DFT results

At the HSE06 level, corundum-type In₂S₃ shows a calculated direct band gap of 1.62 eV. Experiment gives In2S3 (β, I41/amd) a smallest direct gap of 2.03 eV (300 K, optical).
At the derived from displacements and Berry phases for the dielectric response (r2SCAN+U) level, Y₂MnFeO₆ (space group P2₁/c) shows an average frequency of the IR-active modes of 225 cm^-1.
According to r2SCAN with the coupling to phonons, Sc₃PdGa₃ (space group C2/m) has an electronic heat capacity coefficient calculated with r2SCAN, after any correction for spin-orbit interaction of 10.15 mJ/(mol K²).
According to r2SCAN, Cs₃AuSi₄ (space group Pmmn) has a formation enthalpy of -0.24 eV atom⁻¹.
According to r2SCAN, La₃Mg₇Tl₄ (space group C2/m) has an intraband plasma energy at the r2SCAN level of 2.58 eV, a r2SCAN resistivity of a square wire of width 8 nm at 300 K of 60.3 μΩ·cm, a phonon-limited resistivity at 77 K from the Ziman formula (r2SCAN) of 11.88 μΩ·cm, a Drude relaxation time at 300 K (r2SCAN) of 12.1 fs, a phonon-limited temperature coefficient of resistivity α (300 K) of 0.350 % per K and a resistivity ratio of the least conductive to the most conductive direction at the r2SCAN level of 2.47.
According to r2SCAN+rVV10, the SrLaMgTaO₆(11-3) surface (space group Pc) has a surface energy σ of 1.61 J/m2.
At the AMSET without the carriers' screening of phonons (r2SCAN's bands fitted to HSE06's, with spin-orbit coupling) level, Ga₂SiS (space group I-42d) shows a thermoelectric power from AMSET for 10¹⁹ electrons/cm³ at 900 K of -494 μV/K, a polar optical phonon scattering rate of electrons in the pure crystal at 900 K of 85.8 per ps and a relative contribution of polar optical phonons to electron scattering in the pure crystal at 900 K of 83 %.
At the r2SCAN+rVV10 level, Ra₂PrInTe₅ (space group Cmc2₁) shows an effective electron mass mn* in the direction of lowest mass of 0.15 m_e, an electron effective mass in the heaviest direction of 0.85 m_e, a conduction-band density of states effective mass of 0.28 m_e, an energy separation to the next conduction band at the CBM of 0.62 eV, a closest approach in energy of the next band to the lowest conduction band in the vicinity of the CBM of 0.47 eV and an energy separation between the CBM and the opposite-spin conduction band edge of 0.00 eV.
At the r2SCAN level, LiSc₂O₃ (space group Cmmm) shows a rigidity modulus of 119 GPa and an E of 291 GPa.
At the linear response in r2SCAN level, CaZrAs₂ (space group I4₁/amd) (spin-orbit: if heavy) shows an EPC constant λ of 0.22.
According to r2SCAN, the TaZnAl(101) surface (space group Cmcm) has a vacuum work function of 4.31 eV.
According to PBEsol, the MoNi₈(301) surface (space group I4/mmm) (ISPIN = 1) has a surface energy σ of 2.50 J/m2.